1. Ba₂IrTaO₆ (barium iridium tantalum oxide) [Fm3̄m, No. 225], at 300 K: r²SCAN force from third-order IFCs as % of that from second-order IFCs at classical thermal displacements 15, % of heat-carrying phonon scattering from 4ph processes 5, percent of lattice heat conduction due to interband phonon tunneling 3
2. wurtzite BeO [P63mc]: r²SCAN root-mean-square displacement of Be along one axis at 298 K 0.063 angstrom, root-mean-square displacement of O along one axis at 298 K 0.055 angstrom